DFT (PBEsol) gives GdTe2 in P4/nmm (+1% uniaxial strain along [001]) (remark: doubtful) a density of states within about 0.2 eV of the Fermi level of 0.814 states/eV per atom.
r2SCAN meta-GGA gives Fe2Ni7 in P-31m a density of states within about 0.2 eV of the Fermi level of 1.377 states/eV per atom, a spin polarisation near the Fermi level of -38.62 % and a largest spin moment on one atom of 0.696 μB.
DFT-LDA gives Hf5Fe4Ge in P4/mmm a density of states within about 0.2 eV of the Fermi level of 0.480 states/eV per atom.
MS-B86bl predicts that Co4Ni in Immm (+2% biaxial strain in the (100) plane) has a density of states within about 0.2 eV of the Fermi level of 0.884 states/eV per atom, a spin polarisation near the Fermi level of -69.23 % and a largest spin moment on one atom of 1.865 μB.
r2SCAN meta-GGA predicts that Nb5Mn4Rh in P4/mmm has a density of states within about 0.2 eV of the Fermi level of 0.654 states/eV per atom.
DFT (PBEsol) gives CrSi in Pm-3m a density of states within about 0.2 eV of the Fermi level of 1.154 states/eV per atom, a mean Fermi velocity of 3.486 10⁵ m/s, a spin polarisation near the Fermi level of -11.24 % and a largest spin moment on one atom of 0.864 μB.
mBEEF gives WTiS2Se2 in P3m1 a density of states within about 0.2 eV of the Fermi level of 0.255 states/eV per atom.
DFT (PBEsol) predicts that PdNiInBi in P4mm has a density of states within about 0.2 eV of the Fermi level of 0.420 states/eV per atom and a mean Fermi velocity of 5.628 10⁵ m/s.
r2SCAN meta-GGA predicts that CsCdH3 in Pm-3m has a density of states within about 0.2 eV of the Fermi level of 0.061 states/eV per atom.
DFT (PBEsol) gives Pt7Pb in Fm-3m (+2% (110) biaxial strain, out-of-plane dimension fixed) (remark: doubtful: the average over energy may be far from the value at the Fermi level itself, and can even change the other way) a density of states within about 0.2 eV of the Fermi level of 1.206 states/eV per atom.
r2SCAN meta-GGA gives NbSn2S3Se3 in R3 (at a pressure of 4 GPa) (remark: doubtful: the average over energy may be far from the value at the Fermi level itself, and can even change the other way) a density of states within about 0.2 eV of the Fermi level of 0.223 states/eV per atom.
r2SCAN meta-GGA predicts that Fe7Co2 in P-3m1 (+0.5% isotropic strain within the (0001) plane) has a density of states within about 0.2 eV of the Fermi level of 0.328 states/eV per atom, a spin polarisation near the Fermi level of -25.24 % and a largest spin moment on one atom of 2.832 μB.